Task: estimate the BEEF-vdW result for a neutral Ti vacancy (site 6 of 7) in Ti7MoCN3 (Cm) (36-atom cell).
Answer: N(E) within ~0.4 eV of E_F 0.621 states/eV per atom

Q: What does PBEsol+DMFT give for B11 AuTi (#129)?
A: The largest long-lived d-shell local moment in the paramagnetic state is 0.091 μ_B, the largest instantaneous d-shell magnetic moment is 1.657 μ_B and the quasiparticle mass enhancement factor m*/m_b is 1.157.

Task: estimate the WC result for a (1 0 0)-oriented surface of magnesium ruthenium germanide (MgRu2Ge2) (#139) (8.4 Å film).
Answer: computed band gap E_g 0.00 eV

Q: What does HSE03 give for a (001) slab of Ag4Cu5 intermetallic (about 12 Å thick ({531} on the underlying cubic axes), with Al for the outermost Ag)?
A: The computed band gap E_g is 0.00 eV.

Q: What does PBEsol give for Cu substituting for Cd (site 1 of 3) in MgCd7O8 (P3m1) (14.3% Cu)?
A: The total magnetic moment per cell is 1.025 μ_B and the largest atomic spin magnetic moment is 0.579 μ_B.

Task: estimate the HSE06 result for hafnium manganese arsenide (HfMn4As2) (#136) (remark: doubtful).
Answer: net spin moment 1.83 μB/atom

Task: estimate the r2SCAN result for a vanadium-for-niobium substitution (site 3 of 6) in Nb14WPt intermetallic (#65) (1 in 28).
Answer: unit-cell edge length a 6.524 Å, b-axis length 9.373 Å, cell length c 9.141 Å, average distance from the impurity site to the 8 nearest atoms 2.810 Å and volumetric strain based on volume per atom -0.737 %

Task: estimate the MACE-MPA-0 (machine-learned potential) result for zirconium titanium tin oxide (Zr2TiSnO8) (#21).
Answer: G_VRH 38.11 GPa, VRH-averaged elastic modulus E 105.5 GPa, max. Γ phonon freq. (computed cell) 741.4 1/cm, enthalpy of mixing ΔH_mix from the I-4m2 end members ZrTiO4 and ZrSnO4 -5.557 meV/atom, Voigt-Reuss-Hill Poisson ratio ν_VRH 0.384 and aggregate compressional wave velocity V_P 6.543 km/s